Calculated properties

We ran DFT (PBEsol) on manganese(II) telluride (space group P63/mmc) (shear strain of +3.38% between the [0001] and [11-20] directions) (remark: doubtful) and found that its DOS within ~0.2 eV of EF is 0.343 states/eV per atom.

We ran PBE+U on CuInO2 (space group Pna21) (remark: doubtful: it includes the strain energy of another functional's geometry) and found that its ΔE relative to P4mm is -167.0 meV/atom.